DFT results

CaMg15Cd8Te8Se16(-131) (space group P1) by DFT-r2SCAN → specific surface energy 0.38 J/m2
ordered Mg0.2Hg0.4Cd0.4Se(42-3) (space group C2) by r2SCAN+rVV10 → specific surface energy 0.43 J/m2
orthorhombic platinum monogermanide(011) by r2SCAN+rVV10 → specific surface energy 1.25 J/m2
CuIr2O6(20-21) (space group P321) by DFT-r2SCAN → specific surface energy 1.53 J/m2
Li2AgSn2(103) (space group I4_1/amd) by DFT-r2SCAN → specific surface energy 0.67 J/m2
Ca2Cu2Ag (space group Cmmm), (061) surface by DFT-r2SCAN → specific surface energy 0.78 J/m2
ScRh2Si(130) (space group Cmcm) by DFT-r2SCAN → specific surface energy 1.66 J/m2
BaHoAgS3 (space group C2/m), (11-2) surface by r2SCAN+rVV10 → specific surface energy 0.72 J/m2